Simulation summary

RPBE on r2SCAN+rVV10 geometries run on (001)-oriented SrRuO3/P4mm-PbTiO3/SrRuO3 heterostructure with SrO-terminated electrodes under short-circuit boundary conditions, 17 cation planes thick, ending in TiO2, cubic perovskite SrRuO3 strained to fit the film, abrupt single-domain model, with Hf in place of all the outermost cations at its top interface, polarized away from the top interface (remark: not checked against measurements; sensitive to spin; carriers spilled into the film in r2SCAN+rVV10, so barriers and fields reflect a pinned band edge, not the interface) finished: internal electric field along the film normal (positive along the polarization) = -3.6 MV/cm
RPBE run on RhAl(110) (CsCl-type) / TiN(111) (rock-salt, 7 atomic layers, Ti-terminated) / RhAl(110) (CsCl-type) stack, bottom-to-top order, 6:10:6 commensurate interface supercell (surface cells per layer), max. strain 1.7%, layer-to-layer twist of close-packed rows 19°, then 19° (remark: the same calculation in r2SCAN missed its lab check; an idealized interface) finished: W_adh of the upper RhAl on TiN = 3.27 J m⁻²
ωB97M-V/C-PCM//B3LYP-D4 run on OH⁻ attack on Si(GeH3)(OH)2–H (molecular model of SiGe) in water with rupture of the Si–H bond, 3 additional explicit water molecules, 1 M etchant, associative pathway, not the lowest path found (remark: this method missed its lab check) finished: largest free energy barrier at 25 °C measured from the reactants or any preceding minimum = 45.2 kJ/mol
RPBE on rescaled r2SCAN geometries run on AlNi in #221, freestanding 3.04-nm-thick (110)-oriented thin film, slab of 15 atomic layers, ordered O adlayer (8.6 atoms/nm²) on the top surface (remark: this method missed its lab check on elements' work functions) finished: work function Φ averaged over both faces = 5.06 eV
RPBE//rev-vdW-DF2 run on adlayer of RhCp on Si-terminated MnP-type RhSi(011) (axes b < a < c), surface cell area 1.58 nm² (remark: not checked against measurements; the surface itself rearranges; a forced packing, past saturation) finished: E_f per adsorbate at 5.1 nm⁻² (average, referenced to Rh(s), CH4(g) and H2(g)) = 7.26 eV
ωB97M-V//ωB97X-D3(BJ) run on gas-phase dissociative ionization e⁻ + SiH3(vinyl) → SiH3⁺ + C2H3 + 2 e⁻ (remark: not checked against measurements) finished: thermochemical threshold E_th(0 K) = 12.10 eV
ωB97M-V//r2SCAN+rVV10 run on β-Si3N4(0001) surface with 6.0 NH2/nm² and 6.0 NH/nm², reaction N-H* + SiMe3(NMe2) → N-SiMe3* + HNMe2 (first ligand exchange), 1.50 nm² surface cell (remark: r2SCAN+rVV10 missed its lab check on barriers) finished: E_a from the adsorbed state = 1.65 eV, transition-state energy relative to the separated reactants = 1.10 eV, ΔE‡_rev (adsorbed products) = 1.85 eV, overall reaction barrier, maximum energy rise from any state to a subsequent state, including product desorption = 1.65 eV
DD-r2SCAN run on alpha-Al2O3 in R-3c, interstitial Ru, net spin 1 μB at charge -1 and 0 μB at charge -2 (remark: one charge is never the lowest (negative U); such values missed their lab check) finished: classical (Franck-Condon) emission energy for radiative electron capture at charge -1 = 0.56 eV, E_abs for electron photoemission to the conduction band from q = -2 (vertical) = 4.29 eV, vertical luminescence energy for valence-band hole capture, initial defect charge -2 = 5.86 eV, optical ionization energy (vertical) for hole detrapping from charge -1 = 9.59 eV
scalar-relativistic r2SCAN run on isolated neutral He–In diatomic system, lowest electronic state found, interaction energy divided by the bare nuclear Coulomb repulsion (remark: not checked against measurements) finished: Coulomb screening factor for atoms 0.3 Å apart = 0.183, Coulomb screening factor for atoms 0.35 Å apart = 0.148, Coulomb screening factor for atoms 0.4 Å apart = 0.119, Coulomb screening factor for atoms 0.45 Å apart = 0.0969, Coulomb screening factor for atoms 0.5 Å apart = 0.0800, Coulomb screening factor for atoms 0.6 Å apart = 0.0566
r2SCAN run on AlAs in #216, interstitial hydrogen atom at a (110)-oriented antiphase boundary, after a lateral shift from the ideal structure, charge state +1 (remark: not checked against measurements) finished: defect–fault interaction energy at the energetically preferred fault site, negative if attractive = -1.566 eV
LDA on r2SCAN+rVV10 geometries run on free-standing brookite TiO2(100) slab with 2 cation layers, Miller indices referred to a 9.2 × 5.4 × 5.1 Å cell, clean surface (remark: not checked against measurements; the film left that phase as it relaxed, and what it became depends on the search; these methods wrongly put other TiO2 phases below rutile) finished: total energy referenced to the bulk rutile structure (space group P42/mnm) = 766.9 meV per cation
DD-RSH-CAM run on rutile SnO2 in #136, niobium replacing tin (NbSn) finished: nearest-neighbour Nb–O distance, charge state +1 = 1.98 angstrom, niobium displacement from the lattice site in the +1 charge state = 0.00 angstrom, nearest-neighbour Nb–O distance, charge state 0 = 2.03 angstrom, niobium displacement from the lattice site in the 0 charge state = 0.01 angstrom